First-principles data

At the r2SCAN-D4//ωB97X-D3(BJ) level, the electron-impact fragmentation of AlCl3(CO) gas into the anion AlCl3⁻ and the cation CO⁺ (remark: not checked against measurements) shows a thermodynamic threshold energy at 0 K of 12.94 eV.